Task: estimate the PET-OMat-S (machine-learned potential) result for PdP2 (space group C2/c) (+1.5% biaxial strain in the (001) plane, other dimensions held).
Answer: E(ε) − E(0) 6.602 meV atom⁻¹ and mean in-plane stress σ$_{∥}$ (positive = tensile) 3.949 GPa